| Formula | Space group | System | Method | Remark | Result |
|---|---|---|---|---|---|
| Zn3HgSe2Te2 | R3m | uniaxially strained by +2% along [1-100], zero transverse strain | DFT (r2SCAN) | - | lowest optical phonon at the zone centre (negative if imaginary) 20.87 cm⁻¹ |
| Ni2CuSi | P4/mmm | - | r2SCAN-L | - | density of states within about 0.4 eV of the Fermi level 0.504 states/eV per atom |
| Cd4S3Te | Cm | -1% uniaxial strain along [100] | DFT-PBEsol | without LO-TO splitting | highest zone-center phonon frequency 279 cm⁻¹ |
| In2BAlSb4 | Pm | - | PET-MAD-S 1.6 (machine-learned potential) | without LO-TO splitting | highest zone-center phonon frequency 480 cm⁻¹ |
| GaAgPd2 | P4/mmm | - | DFT-PBEsol | - | elastic Debye temperature 296.2 K |
| RhSn2 | Fm-3m | +2% biaxial strain in the (001) plane | PET-MAD-S 1.6 (machine-learned potential) | - | lowest optical phonon at the zone centre (negative if imaginary) 131.7 cm⁻¹ |
| Ag3AsSe4 | P-43m | ε_biax = -2.4% in the (111) plane | hybrid DFT (HSE06) | without LO-TO splitting | highest zone-center phonon frequency 271 cm⁻¹ |
| PtPdTi6 | Pm-3 | ε_biax = +1.5% in the (110) plane | PET-OMat-S (machine-learned potential) | - | lowest optical phonon at the zone centre (negative if imaginary) 116.9 cm⁻¹ |
| ordered Zn0.2Hg0.8Se | I-4m2 | - | optPBE-vdW | - | volume 29.7 Å³ per atom |
| PtBaSb2 | P2/m | - | optB88-vdW | - | formation energy -0.83 eV per atom |
| GaPtGe | F-43m | - | DFT-PBEsol | - | density of states within about 0.4 eV of the Fermi level 0.316 states/eV per atom |
| Ge5Si | P3m1 | - | hybrid DFT (HSE06) | - | calculated band gap 1.04 eV |
| ScY2CdN | P4/mmm | - | AM05 | - | volume 20.3 Å³ per atom |
| BaBiO2I | I4mm | - | DD-r2SCANH | - | calculated smallest direct gap 3.690 eV |
| Sn4Rh4CaSr | Cmmm | +3% uniaxial strain parallel to [001] | hybrid DFT (HSE06) | - | volume 22.3 Å³ per atom |
| SnCaS2 | P4/mmm | ε_biax = +1.5% in the (001) plane | SevenNet-0 (machine-learned potential) | - | energy relative to the unstrained cell 3.210 meV/atom; mean in-plane stress, positive in tension 1.357 GPa |